When Na replacing C (Na_C) in 4H-CSi in P6_3mc (4H polytype, hexagonal (h) C site, charge +2, 1 unpaired electron, Na relaxed off the site, like an interstitial beside a vacancy, no free-carrier scattering, 1e20 defects/cm³, averaged over directions) is calculated with r2SCAN + T-matrix and Boltzmann transport (remark: this method missed its lab check on dopants that give free carriers; the defect's scattering is probably a little low; leaves out scattering by the defect's spin or reorientation; may not be converged in the phonon mesh), the lattice thermal conductivity at 300 K with a boundary scattering length of 20 nm is 22.8 W m⁻¹ K⁻¹, the lattice thermal conductivity at 300 K with a boundary scattering length of 100 nm is 44.5 W m⁻¹ K⁻¹ and the lattice thermal conductivity at 300 K with a boundary scattering length of 1000 nm is 71.6 W m⁻¹ K⁻¹.
When Fe replacing Zr (Fe_Zr) in monoclinic O2Zr (charge -1, 5 unpaired electrons, no free-carrier scattering, averaged over directions) is calculated with HSE06 (partly with r2SCAN force constants) + T-matrix and Boltzmann transport (remark: the same calculation in r2SCAN missed its lab check on dopants that give free carriers; the defect's scattering is probably a little low; leaves out scattering by the defect's spin or reorientation; the host's anharmonic force constants fit less well than usual), the lattice thermal conductivity (LTC) with 1 × 10^17 defects/cm^3 at T = 300 K is 10.6 W m⁻¹ K⁻¹, the phonon heat conductivity for 1 × 10¹⁸ defects per cubic centimetre at 300 K is 10.6 W m⁻¹ K⁻¹, the κ_L at 300 K with 1 × 10¹⁹ defects/cm³ is 10.4 W m⁻¹ K⁻¹, the phonon thermal conductivity at 300 K and a defect density of 1 × 10²⁰ cm⁻³ is 9.17 W m⁻¹ K⁻¹ and the phonon heat conductivity for 1 × 10²¹ defects per cubic centimeter at 300 K is 5.60 W m⁻¹ K⁻¹.
We ran r2SCAN + T-matrix and Boltzmann transport on Ru replacing Zn (Ru_Zn) in wurtzite OZn (charge +2, no free-carrier scattering, 1e20 defects/cm³) (remark: this method missed its lab check on dopants that give free carriers; the defect's scattering is probably a little low) and found that its κ_lat perpendicular to c at 300 K is 27.8 W m⁻¹ K⁻¹ and its c-axis lattice thermal conductivity κ_L at 300 K is 25.7 W m⁻¹ K⁻¹.
We ran r2SCAN + T-matrix and Boltzmann transport on Fe replacing Hf (Fe_Hf) in monoclinic HfO2 (charge -2, 4 unpaired electrons, no free-carrier scattering, 1e20 defects/cm³, axes a < b < c) (remark: this method missed its lab check on dopants that give free carriers; the defect's scattering is probably a little low; leaves out scattering by the defect's spin or reorientation; the host's anharmonic force constants fit less well than usual) and found that its κ_ph (∥ a, 300 K) is 11.3 W m⁻¹ K⁻¹, its b-axis lattice thermal conductivity κ_lat at 300 K is 12.5 W m⁻¹ K⁻¹ and its lattice thermal conductivity perpendicular to the ab plane at 300 K is 9.75 W m⁻¹ K⁻¹.
We ran PBEsol (partly with r2SCAN force constants) + T-matrix and Boltzmann transport on a Co substitutional (Co_C) in cubic C in Fd-3m (charge -2, 3 unpaired electrons, no free-carrier scattering) (remark: the same calculation in r2SCAN missed its lab check on dopants that give free carriers; leaves out scattering by the defect's spin or reorientation; from a small supercell, whose images affect the defect strongly) and found that its lattice thermal conductivity (LTC) with 1 × 10^17 defects/cm^3 at T = 300 K is 2290 W m⁻¹ K⁻¹, its phonon heat conductivity for 1 × 10¹⁸ defects per cubic centimetre at 300 K is 2140 W m⁻¹ K⁻¹, its κ_L at 300 K with 1 × 10¹⁹ defects/cm³ is 1510 W m⁻¹ K⁻¹ and its phonon thermal conductivity at 300 K and a defect density of 1 × 10²⁰ cm⁻³ is 579 W m⁻¹ K⁻¹.
When Ge replacing Ga (Ge_Ga) in rhombohedral GaInO4Zn in R3m (ordered model, charge +1, no free-carrier scattering, 1e20 defects/cm³) is calculated with HSE06 (partly with r2SCAN force constants) + T-matrix and Boltzmann transport (remark: the same calculation in r2SCAN missed its lab check on dopants that give free carriers; the defect's scattering is probably a little low; the real, disordered material conducts heat much less well), the c-axis lattice thermal conductivity κ_L at 300 K is 17.5 W m⁻¹ K⁻¹.
We ran PBEsol (partly with r2SCAN force constants) + T-matrix and Boltzmann transport on the Au interstitial (Au_i) in β-N4Si3 (charge +1, no free-carrier scattering, averaged over directions) (remark: the same calculation in r2SCAN missed its lab check on dopants that give free carriers; the defect's scattering is probably a little low; this method makes the pure crystal's conductivity far too high) and found that its lattice thermal conductivity (LTC) with 1 × 10^17 defects/cm^3 at T = 300 K is 162 W m⁻¹ K⁻¹, its phonon heat conductivity for 1 × 10¹⁸ defects per cubic centimetre at 300 K is 159 W m⁻¹ K⁻¹, its κ_L at 300 K with 1 × 10¹⁹ defects/cm³ is 142 W m⁻¹ K⁻¹, its phonon thermal conductivity at 300 K and a defect density of 1 × 10²⁰ cm⁻³ is 96.4 W m⁻¹ K⁻¹ and its phonon heat conductivity for 1 × 10²¹ defects per cubic centimeter at 300 K is 33.7 W m⁻¹ K⁻¹.
We ran r2SCAN + T-matrix and Boltzmann transport on Al replacing Sn (Al_Sn) in rutile O2Sn in P4_2/mnm (neutral, 1 unpaired electron, 1e20 defects/cm³) (remark: this method missed its lab check; leaves out scattering by the defect's spin or reorientation; sensitive to a small gap between the defect's levels) and found that its κ_lat perpendicular to c at 300 K is 28.4 W m⁻¹ K⁻¹ and its c-axis lattice thermal conductivity κ_L at 300 K is 39.8 W m⁻¹ K⁻¹.
When the Cr interstitial (Cr_i) in Ge-I (charge +1, 5 unpaired electrons, no free-carrier scattering, 1e20 defects/cm³) is calculated with r2SCAN + T-matrix and Boltzmann transport (remark: this method missed its lab check on dopants that give free carriers; leaves out scattering by the defect's spin or reorientation), the lattice thermal conductivity at 300 K with a boundary scattering length of 20 nm is 6.65 W m⁻¹ K⁻¹, the lattice thermal conductivity at 300 K with a boundary scattering length of 100 nm is 12.5 W m⁻¹ K⁻¹ and the lattice thermal conductivity at 300 K with a boundary scattering length of 1000 nm is 20.9 W m⁻¹ K⁻¹.
We ran HSE06 (partly with r2SCAN force constants) + T-matrix and Boltzmann transport on Bi replacing Ga (Bi_Ga) in β-Ga2O3 (octahedral Ga site, neutral, 1e20 defects/cm³, averaged over directions) (remark: the same calculation in r2SCAN missed its lab check) and found that its κ_L (300 K, defect mass perturbation only) is 13.3 W m⁻¹ K⁻¹ and its LTC at 300 K with the defect modelled solely by changes in interatomic force constants is 12.8 W m⁻¹ K⁻¹.
When C replacing Al (C_Al) in corundum (Al2O3) (charge -1, no free-carrier scattering, 1e20 defects/cm³, averaged over directions) is calculated with HSE06 (partly with r2SCAN force constants) + T-matrix and Boltzmann transport (remark: the same calculation in r2SCAN missed its lab check on dopants that give free carriers; the defect's scattering is probably a little low), the LTC at 300 K with the defect modelled solely by changes in interatomic force constants is 27.5 W m⁻¹ K⁻¹.
When B replacing In (B_In) in wurtzite InN (charge +1, 1 unpaired electron, B relaxed off the site, no free-carrier scattering, 1e20 defects/cm³) is calculated with HSE06 (partly with r2SCAN force constants) + T-matrix and Boltzmann transport (remark: the same calculation in r2SCAN missed its lab check on dopants that give free carriers; the defect's scattering is probably a little low; leaves out scattering by the defect's spin or reorientation; from a small supercell, whose images affect the defect strongly), the κ_lat perpendicular to c at 300 K is 48.0 W m⁻¹ K⁻¹ and the c-axis lattice thermal conductivity κ_L at 300 K is 54.3 W m⁻¹ K⁻¹.
We ran r2SCAN + T-matrix and Boltzmann transport on the Fe interstitial (Fe_i) in w-AlN (charge +3, 1 unpaired electron, no free-carrier scattering, 1e20 defects/cm³, averaged over directions) (remark: this method missed its lab check on dopants that give free carriers; the defect's scattering is probably a little low; leaves out scattering by the defect's spin or reorientation) and found that its lattice thermal conductivity at 300 K with defect scattering from force-constant changes only (defect mass neglected) is 194 W m⁻¹ K⁻¹.
When Ni on Ga's site in zinc-blende GaAs in F-43m (neutral, 3 unpaired electrons, 1e20 defects/cm³) is calculated with PBEsol (partly with r2SCAN force constants) + T-matrix and Boltzmann transport (remark: the same calculation in r2SCAN missed its lab check; leaves out scattering by the defect's spin or reorientation; from a small supercell, whose images affect the defect strongly; sensitive to a small gap between the defect's levels), the κ_L (300 K, defect mass perturbation only) is 35.6 W m⁻¹ K⁻¹ and the LTC at 300 K with the defect modelled solely by changes in interatomic force constants is 28.9 W m⁻¹ K⁻¹.
We ran PBEsol (partly with r2SCAN force constants) + T-matrix and Boltzmann transport on La replacing Ga (La_Ga) in wurtzite GaN in P6_3mc (charge +1, 1 unpaired electron, no free-carrier scattering, averaged over directions) (remark: the same calculation in r2SCAN missed its lab check on dopants that give free carriers; the defect's scattering is probably a little low; leaves out scattering by the defect's spin or reorientation; rough, as it's largely extrapolated to long waves; rough, as its electronic state depends on the k-points; sensitive to a small gap between the defect's levels) and found that its phonon heat conductivity for 1 × 10²¹ defects per cubic centimeter at 300 K is 19.3 W m⁻¹ K⁻¹.
When the zinc monovacancy (V_Zn) in zincblende SeZn in F-43m (charge -2, no free-carrier scattering, 1e20 defects/cm³) is calculated with HSE06 (partly with r2SCAN force constants) + T-matrix and Boltzmann transport (remark: the same calculation in r2SCAN missed its lab check on dopants that give free carriers; the defect's scattering is probably a little low; a lower structure may have been missed; this charge state may not be the stable one), the lattice thermal conductivity at 300 K with a boundary scattering length of 20 nm is 3.08 W m⁻¹ K⁻¹, the lattice thermal conductivity at 300 K with a boundary scattering length of 100 nm is 5.15 W m⁻¹ K⁻¹ and the lattice thermal conductivity at 300 K with a boundary scattering length of 1000 nm is 7.92 W m⁻¹ K⁻¹.